Calculated properties

## PbO₂ (lead dioxide) (space group Pnma), Li_Pb defect, site fraction 1/8
PBEsol results
density of states within about 0.4 eV of the Fermi level: 0.901 states/eV per atom

## SbFeO₂F₂ (space group C2/c), Hf_Sb defect, site fraction 1/6
r2SCAN+rVV10 results
remark: doubtful
net spin moment of the cell: 0.001 μB
largest spin moment on one atom: 4.063 μB

## Zn₂GeSi₂O₈ (space group C2/m), Sb_Si defect, with 10% antimony
RS-DDH results
remark: doubtful
theoretical widest gap near the Fermi level: 2.605 eV

## FePd₆Zn₅ (space group C2/m), V_Zn⁰ defect (next to 8 Pd and 4 Zn), 24-atom supercell
PBEsol results
mean outward shift of the defect site's first shell of neighbours: -0.019 Å
largest shift of a host atom: 0.056 Å

## ZrTi2GeO8 (space group Cm)
r2SCAN results
lattice constant a: 10.64 Å
lattice constant b: 3.809 Å
lattice constant c: 7.576 Å

## Nb₅IrRh₄(101) (space group P4/mmm), film thickness 8.4 Å
HISS results
work function: 4.03 eV

## Ga3Al5N4P4 (space group Pm), Hg substituting for Ga (next to 3 N and 1 P), 1 in 6
r2SCAN+SOC results
substitution energy: 1.74 eV

## Y₂C (diyttrium carbide) (space group Fd3̄m)
LDA results
density of states within about 0.4 eV of the Fermi level: 0.953 states/eV per atom

## Al₂Te₅ (space group C2/m), 2D slab, number of layers: 1
vdW-DF3-opt1 results
theoretical band gap: 1.30 eV

## A15 triniobium tin, Pd_Nb defect, site fraction 1/24
r2SCAN results
substitution energy: -0.62 eV

## WMo₂VSe₈ (space group P3m1), Vac_Se⁰ defect (site 5 of 8), 36-atom supercell
r2SCAN+rVV10 results
mean outward shift of the defect site's first shell of neighbours: -0.011 Å
largest shift of a host atom: 0.079 Å

## PtAu15 (space group P-6m2), neutral Au vacancy (site 1 of 5), 32-atom cell
r2SCAN results
mean outward shift of the defect site's first shell of neighbours: -0.041 Å
largest shift of a host atom: 0.092 Å

## ZrNbCu₂Si₄ (space group P4mm), Ta_Zr defect, site fraction 1/4
HISS results
density of states within about 0.4 eV of the Fermi level: 0.152 states/eV per atom

## BaInAs (space group Pnma)
r2SCAN+SOC results
density of states within about 0.4 eV of the Fermi level: 0.192 states/eV per atom

## Ba3MgO (space group Pm-3m), Sn substituting for Mg, 1 in 8
r2SCAN results
density of states within about 0.4 eV of the Fermi level: 0.813 states/eV per atom

## CaCu₆Sb₄ (space group P3), V_Cu⁰ defect (7-fold site), 33-atom cell, chemical potentials of the pure elements
LDA results
remark: doubtful: it includes the strain energy of another functional's geometry
defect formation energy: -0.01 eV